compound	space group	case	theory	volume [Å^3/atom]
ZrAlZn	No. 107	-	DFT (r2SCAN)	17
ZnGa2GeN4	Pm	-	PET-MAD-S 1.6 (machine-learned potential)	11
Al3As2Sb	No. 156	ε_biax = +1% in the (0001) plane	DFT-PBEsol	25
Bi2Sb2SSeTe4	No. 8	-	MACE-MPA-0+D3(BJ) (machine-learned potential)	30
ScGaAl2N4	No. 25	-	PET-OMat-S (machine-learned potential)	12
Nb3W2Mo2	R-3m	-	hybrid DFT (HSE06)	16
SnPbGe2	No. 26	ε_biax = -0.8% in the (001) plane	PET-OMAD-S (machine-learned potential)	30
CuPt-ordered Ga2PAs	R3m	+0.5% biaxial strain in the (0001) plane	MACE-MPA-0 (machine-learned potential)	22